Computed values

formula, symmetry, system, experiment, theory, result
cubic AlLaO3, -, "ε_[110] = +1.5%, uniaxial", "unstrained AlLaO3 (perovskite, R-3c): density 6.532 g/cm³ (from unit-cell volume)", PBEsol, density ρ 6.566 g/cc; average nearest-neighbor distance 2.042 Å; shortest La–neighbor distance in the first coordination shell 2.662 Å; longest La–neighbour distance in the first coordination sphere 2.707 Å; mean lateral strain ε_lat -0.315 %
OsMnSr2O6, No. 87, -, -, r²SCAN, net magnetization 0.24 Bohr magnetons per atom
wurtzite AlP, -, "ε_[11-20] = +3%, uniaxial", "unstrained AlP (zincblende, F-43m): smallest direct gap 3.62 eV (298 K)", r²SCAN, calculated direct band gap 2.592 eV
Cd4S2TeSe, No. 38, -, -, r²SCAN, density ρ 5.228 g/cc; average nearest-neighbor distance 2.604 Å; lattice parameter along the a axis 8.658 Å; b-axis lattice constant 8.659 Å; cell parameter along the c axis 12.21 Å